Q: What does LDA (VWN)+SOC give for AsGa (P6$_{3}$/mmc)?
A: The Fermi-level density of states is 0.414 states/eV per atom.

Q: What does rSCAN give for AlMo (Cmmm)?
A: The density of states within about 0.2 eV of the Fermi energy is 0.511 states/eV per atom and the average electron speed at the Fermi level is 6.533 10⁵ m/s.